Computed values

Task: estimate the vdW-DF-cx result for CaPb₂Hf₃O₉ in Cmmm (at 3 gigapascals).
Answer: average electron effective mass 0.56 m0

Q: What does DFT (PBEsol) give for Cd₄ZnSe₅ in I4̄ ((001) in-plane biaxial strain of -3.6%, no out-of-plane cell relaxation)?
A: The average electron effective mass is 0.07 m0.

Task: estimate the r²SCAN+rVV10 result for PdS₆Br₂ in P1̄ (remark: doubtful).
Answer: average electron effective mass 1.23 m0

Q: What does DFT (r2SCAN) give for HfZrO₄ in Pm (remark: doubtful)?
A: The average electron effective mass is 1.19 m0.

Q: What does DFT (r2SCAN) give for Ag2VPO6 in C2/m (remark: doubtful)?
A: The average electron effective mass is 3.87 m0.

Q: What does DFT (PBEsol) give for CsMnBr₃ in P6₃/mmc (under biaxial strain of +2% in the (0001) plane) (remark: not the ground state)?
A: The average electron effective mass is 1.40 m0.

Task: estimate the DFT (PBEsol) result for AcCd₂BiO₆ in R3 (under biaxial strain of -2.4% in the (0001) plane).
Answer: average electron effective mass 0.26 m0

Task: estimate the MS-PBEl result for Cs2ScI5 in P4/mmm (+1.5% uniaxial strain along [001], other dimensions held).
Answer: average electron effective mass 3.28 m0

Q: What does DFT (PBEsol) give for LaCu2BiO2Se2 in P4mm (remark: doubtful: the gap is so narrow that the bands may be inverted)?
A: The average electron effective mass is 0.17 m0.

Q: What does DFT (PBEsol) give for K2CaTiSe4 in P1 (remark: doubtful)?
A: The average electron effective mass is 1.52 m0.

Task: estimate the DFT (PBEsol) result for Rb₂MoOCl₅ in I4mm (under biaxial strain of +1% in the (110) plane) (remark: doubtful).
Answer: average electron effective mass 1.68 m0

Q: What does MGGAC give for AuInS2 in P42/m (-0.5% biaxial strain in the (001) plane)?
A: The average electron effective mass is 1.76 m0.

Q: What does hybrid DFT (HSE06) give for B₂PAs in R3m ((101̄0) in-plane biaxial strain of +2.4%, no out-of-plane cell relaxation)?
A: The average electron effective mass is 0.29 m0.

Task: estimate the TASK result for double perovskite Ca₂LaNbO₆.
Answer: average electron effective mass 1.27 m0

Task: estimate the r²SCAN+D3(BJ) result for C₄H₁₂F₄O₂Te₂Sn₂ in P1̄.
Answer: average electron effective mass 0.96 m0

Task: estimate the GLLB-SC result for CO₂ in P4₂/mnm (at 0.5 gigapascals).
Answer: average electron effective mass 0.78 m0